{"compound": "baddeleyite-type hafnium oxide", "system": "Zr atom occupying a Hf lattice site complexed with a F atom occupying an O lattice site, charge state +1, at the O site coordinated by 3 Hf at 2.04–2.14 Å", "method": "r2SCAN", "Bader charge of one O atom 4.1 Å from the defect center [e]": -1.34, "Bader charge of one O atom 4.7 Å from the defect center [e]": -1.35, "Bader charge of one O atom 4.8 Å from the defect center [e]": -1.34}